the surface reaction CH$_3$OH_ads → CH$_3$_ads + OH_ads on Ir(211) with a F precoverage of 12.8 × 10¹⁴ atoms/cm² (in-plane cell area 1.09 nm²) was studied in harmonic transition-state theory on r²SCAN+rVV10//rev-vdW-DF2 (remark: the same calculation in rev-vdW-DF2 missed its lab check on clean surfaces' barriers; the layer rearranges into a higher form than its reference, and a lower one may exist; the barrier may be far too high, as the path may not begin at the reactant's lowest pose), where its 300 °C reverse rate constant per site at unit coverages, log10(k/s⁻¹) equals -1.0.
the detachment of the hexafluoroacetylacetonato ligand from Rh(hfac)(CO)$_2$ to form Rh(CO)$_2$ on Rh(111) (reactant and both products adsorbed) (hfac: hexafluoroacetylacetonate) was studied in harmonic transition-state theory on r²SCAN+rVV10//rev-vdW-DF2 (remark: the same calculation in rev-vdW-DF2 missed its lab check on barriers; a ligand is bound by another atom than usual; the slab's lower magnetic state isn't used), where its 300 °C reverse rate constant per site at unit coverages, log10(k/s⁻¹) equals 6.1.
the reaction AlH(Cp)* → AlH* + (Cp)* on Al/Ru-terminated RuAl(110) was studied in harmonic transition-state theory on rev-vdW-DF2 (remark: this method missed its lab check on barriers), where its 300 °C reverse rate constant per site at unit coverages, log10(k/s⁻¹) equals 9.1.
SiH$_3$CH$_3$_ad → CH$_3$_ad + SiH$_3$_ad on Br-precovered NbSi$_2$(10$\bar{1}$2) (Si-term., 6.5 Br_ad/nm²) (in-plane cell area 1.53 nm²) was studied in harmonic transition-state theory on optB88-vdW//rev-vdW-DF2 (remark: the same calculation in rev-vdW-DF2 missed its lab check on clean surfaces' barriers; the surface itself rearranges; the layer rearranges into a higher form than its reference, and a lower one may exist), where its 300 °C reverse rate constant per site at unit coverages, log10(k/s⁻¹) equals -0.6 and its log10 of the reactive sticking coefficient at 300 °C, neglecting site blocking by the layer equals -17.8.
Within harmonic transition-state theory on rev-vdW-DF2, the reaction Al(hfac)I2* → AlI2* + hfac* on Al/Cu-terminated θ-CuAl2(101) (hfac: hexafluoroacetylacetonate) (remark: this method missed its lab check on barriers; the surface itself rearranges; DFT didn't follow the whole path) is found to have a 300 °C reverse rate constant per site at unit coverages, log10(k/s⁻¹) of 10.4.
the elementary step Ni(CH$_3$N(CH$_3$)CH$_2$C(CH$_3$)O)_ad → Ni_ad + CH$_3$N(CH$_3$)CH$_2$C(CH$_3$)O_ad on aluminum-terminated Ni$_2$Al$_3$(10$\bar{1}$1) was studied in harmonic transition-state theory on optB88-vdW//rev-vdW-DF2 (remark: the same calculation in rev-vdW-DF2 missed its lab check on barriers; the saddle has no imaginary mode on a rigid slab; a lower minimum than the products' lies just after the saddle; an earlier saddle may be higher), where its 300 °C reverse rate constant per site at unit coverages, log10(k/s⁻¹) equals 2.9.
the reaction CoCp2* + O* → Co(cyclo[CCHCHCHCH])(Cp)* + OH* on Co(0001) was studied in harmonic transition-state theory on RPBE//rev-vdW-DF2 (remark: an adsorbate's ring lies on the surface, and has nearly left its metal), where its 300 °C reverse rate constant per site at unit coverages, log10(k/s⁻¹) equals 1.4.
the reaction SiH4* → SiH3* + H* on Ni/Si-terminated NiSi(111) precovered with 1.9 Me-amd per nm² (1.54 nm² cell, Me-amd: N,N'-dimethylacetamidinate) was studied in harmonic transition-state theory on r²SCAN+rVV10//rev-vdW-DF2 (remark: the same calculation in rev-vdW-DF2 missed its lab check on clean surfaces' barriers; the layer rearranges into a higher form than its reference, and a lower one may exist; the search may have missed a lower arrangement of the layer), where its 300 °C reverse rate constant per site at unit coverages, log10(k/s⁻¹) equals 1.5.
the Al(CH$_3$)$_3$* → Al(CH$_3$)$_2$* + CH$_3$* step on a mixed Al/Co-terminated CoAl(110) slab carrying 3.3 co-adsorbed PF$_3$ per nm² (in-plane cell area 0.91 nm²) was studied in harmonic transition-state theory on optB88-vdW//rev-vdW-DF2 (remark: the same calculation in rev-vdW-DF2 missed its lab check on clean surfaces' barriers; an adsorbed state may be short-lived; no saddle, as the path falls straight to the products; DFT didn't follow the whole path), where its 300 °C reverse rate constant per site at unit coverages, log10(k/s⁻¹) equals 0.6.
Within harmonic transition-state theory on RPBE//rev-vdW-DF2, the reaction Al(C2H5)2* + ZrCl4* → Al(C2H5)2Cl* + ZrCl3* on Al-terminated D023-ZrAl3(110) (remark: a reactant or product has no intact minimum) is found to have a 300 °C reverse rate constant per site at unit coverages, log10(k/s⁻¹) of 11.3.
the reaction Ti(N(CH3)2)3(Cp)* → Ti(cyclo[CCHCHCHCH])(N(CH3)2)3* + H* on Si/Ti-terminated C54-TiSi2(131) (axes a < b < c) was studied in harmonic transition-state theory on RPBE//rev-vdW-DF2 (remark: an adsorbate's ring lies on the surface, and has nearly left its metal; the barrier may be too low, as DFT didn't follow the whole path), where its 300 °C reverse rate constant per site at unit coverages, log10(k/s⁻¹) equals 11.0.
Within harmonic transition-state theory on optB88-vdW//rev-vdW-DF2, I2* → 2 I* on Al/Rh-terminated RhAl(110) (remark: the same calculation in rev-vdW-DF2 missed its lab check on barriers; no saddle, as the path falls straight to the products; a reactant or product has no intact minimum) is found to have a 300 °C reverse rate constant per site at unit coverages, log10(k/s⁻¹) of -8.5.